Simulation summary

According to r²SCAN+SOC, Bi substituting for Mo in A15 Mo3Al [Pm-3n] (1 in 24) has an energy of substitution of 4.27 eV.